- intermetallic Au₂Ag (Pnma), Ag_Au⁰ defect (site 2 of 2), 24-atom cell: HISS electronic DOS in a window of about ±0.4 eV centered on the Fermi energy 0.206 states/eV per atom
- ZrNbSe₂Te₂ (P2/m), V_Te⁰ defect, 24-atom cell: optB88-vdW electronic DOS in a window of about ±0.4 eV centered on the Fermi energy 0.557 states/eV per atom
- CuAl2-type Ta2Ni (I4/mcm), Sn substituting for Ta, 1 in 16: HSEsol electronic DOS in a window of about ±0.4 eV centered on the Fermi energy 0.626 states/eV per atom
- PtTe₂ (platinum ditelluride) (P3̄m1), Sn_Te defect, 5.56% Sn: LDA electronic DOS in a window of about ±0.4 eV centered on the Fermi energy 0.388 states/eV per atom
- scandium indium aluminum nitride (Sc₂InAl₂N₅) (Imm2): r2SCAN a-axis length 3.062 Å, unit-cell edge length b 4.432 Å, unit cell dimension c 15.39 Å
- BaSn2Te3 (C2/c), (010) surface, 9.9 Å film: PBEsol E_vac − E_CBM 3.4 eV
- intermetallic TiV₂(110) (I4/mmm), 4.3 Å film: PBEsol electronic DOS in a window of about ±0.2 eV centered on the Fermi energy 1.736 states/eV per atom
- K2SiH6 (P-3m1): PET-OMAD-S (machine-learned potential) G_Hill 15.07 GPa, isotropic Young's modulus in the Voigt–Reuss–Hill (VRH) scheme 35.91 GPa, single-crystal elastic constant C11 58.53 GPa, single-crystal elastic constant C12 12.70 GPa, single-crystal elastic constant C13 7.59 GPa, single-crystal elastic constant C33 22.20 GPa
- Mn₂B (dimanganese boride) (Fddd), (010) slab, 5.3 Å film: r2SCAN (remark: doubtful) WF 3.8 eV
- Y₂CBr₂ (R3̄m), freestanding sheet, 2 layers: LDA (VWN) (remark: doubtful) directional harmonic mean hole mass ⟨1/mh*⟩⁻¹ 0.699 m₀
- intermetallic VW (Pm3̄m), Ti_V defect, 1 in 16: r2SCAN electronic DOS in a window of about ±0.4 eV centered on the Fermi energy 0.926 states/eV per atom
- Sb₄In₂Se₇SCl₂ (P1): PBEsol me* 0.20 m₀
- intermetallic MnAg₄Au₄Cu₂ (Cm): HSE06 computed electronic band gap 0.0 eV
- BaH5O3Br (P4/nmm), Te substituting for Br, 1 in 4: rVV10 energy of substitution 3.5 eV
- intermetallic Ta₃Ni (Pm3̄n), Hf_Ta defect, 1 in 24: WC (remark: doubtful: it includes the strain energy of another functional's geometry) energy of substitution -0.1 eV
- intermetallic Ba₂Au₅Ga (I4mm): HSE06 electronic DOS in a window of about ±0.2 eV centered on the Fermi energy 0.358 states/eV per atom